Calculated properties

## Ge₂N₃P (P2₁, no. 4)
GGA-PBEsol results
interaxial angle β in the conventional cell: 91.02 deg
average distance from N to the nearest atom: 1.522 Å

## LaO₂Y (R3̄m, no. 166), at a pressure of 1.5 GPa
SevenNet-0+D3(BJ) (machine-learned potential) results
average volume per atom: 20.2 Å3/atom

## Ag₃As₂AuCsRb (Cm, no. 8)
r2SCAN+SOC results
average volume per atom: 33.8 Å3/atom

## ZrV4W (F-43m), on the lattice of TiV4W
GGA-PBEsol results
average DOS within approximately ±0.2 eV of the Fermi level: 1.329 states/eV per atom
free-carrier plasma energy averaged over all directions: 3.210 eV
orientation-averaged ρλ product: 8.684 10⁻¹⁶ Ω m²

## cubic BaF₂
r²SCAN results
highest zone-center phonon frequency of the computed cell: 244.5 1/cm

## PbS₂Zn (Pmn2₁, no. 31), at a pressure of 4 GPa
HSEsol results
calculated band gap Eg: 1.54 eV

## t-HfO₂, under uniaxial strain of +1.5% in the [001] direction
GGA-PBEsol results
strain-induced change in total energy: 2.128 meV per atom
applied uniaxial stress (σ > 0 for tension): 4.514 GPa

## Pd₂ScY (Fm3̄m, no. 225), using the YScCu₂ cell parameters
vdW-DF3-opt2 results
average DOS within approximately ±0.2 eV of the Fermi level: 0.658 states/eV per atom
⟨vF⟩: 6.020 10⁵ m/s

## TaNb2P5 (Cmc21)
TASK results
average DOS within approximately ±0.4 eV of the Fermi level: 0.378 states/eV per atom

## BrC₂NO (P1̄, no. 2)
rVV10 results
formation energy per atom: -0.11 eV/atom

## Nb₃Ta₂Ti (P4/mmm, no. 123), under uniaxial strain of +3% in the [110] direction
r²SCAN results
lattice parameter a: 3.324 Å
c lattice constant: 9.763 Å
mass density: 10.61 g/cm3
mean nearest-neighbour distance: 2.805 Å
shortest bond length from Nb to its first coordination sphere: 2.795 Å
first-shell Nb bond distance (max.): 2.918 Å

## AuS₂Sc (P3m1, no. 156)
r²SCAN results
remark: without LO-TO splitting
highest phonon wavenumber at q = 0 (without LO–TO splitting): 386 1/cm

## Ru₃Si₂W (P4/mmm, no. 123)
PET-OMat-S (machine-learned potential) results
elastic tensor component C44: 114.4 GPa
Voigt-Reuss-Hill Poisson ratio ν_VRH: 0.296
aggregate compressional wave velocity VP: 6.189 km s⁻¹
isotropic aggregate VS: 3.329 km s⁻¹
Debye temperature from elastic constants: 466.4 K

## As₃AuTi₂ (P4̄m2, no. 115)
HSE results
formation energy per atom: -0.56 eV/atom

## Ge₂P₃SbZn₂ (C2, no. 5)
r²SCAN results
softest optical mode frequency at q = 0 (negative if unstable): 82.40 1/cm

## Co₇Cu (Fm3̄m, no. 225)
r²SCAN results
remark: doubtful
average DOS within approximately ±0.2 eV of the Fermi level: 0.875 states/eV per atom

## Ba₃OZn (Pm3̄m, no. 221), using the Ca₃ZnO cell parameters
LDA (VWN) results
average DOS within approximately ±0.2 eV of the Fermi level: 0.942 states/eV per atom

## K₂Na₂SSe (P4mm, no. 99)
AK13 results
relative permittivity εr (electronic contribution, averaged over directions): 2.708
n_avg (long-wavelength limit, mean over directions): 1.646

## Br₄InNaRb₂ (P2/m, no. 10)
r²SCAN results
softest optical mode frequency at q = 0 (negative if unstable): 26.02 1/cm
relative permittivity εr (electronic contribution, averaged over directions): 3.046
n_avg (long-wavelength limit, mean over directions): 1.745

## full-Heusler AuBa₂Sb, biaxially strained by +4.5% in the (001) plane
M08-HX results
calculated band gap Eg: 2.57 eV

## Mo₂NiRu₃ (P6̄m2, no. 187), +6.75% [112̄0]/[11̄00] shear strain
HSE results
net magnetic moment μ: 0.19 Bohr magnetons per atom

## Ga₂MgSe₄ (P4̄2m, no. 111)
PBEsol+D3 results
me*: 0.15 m_e

## Gd₃OSc (Pm3̄m, no. 221), biaxially strained by +1.2% in the (001) plane
HISS results
remark: not the ground state
average volume per atom: 25.0 Å3/atom

## HgMgTe₄Zn₂ (P3m1, no. 156), biaxially strained by -1% in the (0001) plane
HSE results
lattice parameter a: 4.420 Å
c lattice constant: 14.81 Å
mass density: 5.739 g/cm3
mean nearest-neighbour distance: 2.698 Å
shortest bond length from Te to its first coordination sphere: 2.662 Å
first-shell Te bond distance (max.): 2.811 Å

## CuGa₂Mg₆ (P6̄2m, no. 189)
GGA-PBEsol results
average volume per atom: 18.8 Å3/atom

## SSe₂Sn₂TeZn₂ (Pmm2, no. 25)
r2SCAN+SOC results
average DOS within approximately ±0.2 eV of the Fermi level: 0.228 states/eV per atom

## Al₇As₂Sb₅ (R3m, no. 160), under uniaxial strain of +1% in the [112̄0] direction
r²SCAN results
strain-induced change in total energy: 0.769 meV per atom
applied uniaxial stress (σ > 0 for tension): 0.891 GPa

## Cu₂Zn₃ (R3̄m, no. 166), using the Pd₂Zn₃ cell parameters
vdW-DF-C09 results
average DOS within approximately ±0.2 eV of the Fermi level: 0.229 states/eV per atom

## CSi (Cmmm, no. 65)
PBEsol+D3(BJ) results
softest optical mode frequency at q = 0 (negative if unstable): 228.8 1/cm

## ClH₆IO₂ (R3m, no. 160)
SevenNet-l3i5+D3(BJ) (machine-learned potential) results
average volume per atom: 14.1 Å3/atom

## Ba₂MnO₈ReSr (R3m, no. 160)
MGGAC results
average DOS within approximately ±0.4 eV of the Fermi level: 0.331 states/eV per atom
spin polarization P close to the Fermi level: 99.98 %
largest local magnetic moment (spin contribution): 2.148 μB

## AlGeTi₄ (I422, no. 97)
r²SCAN results
average volume per atom: 16.5 Å3/atom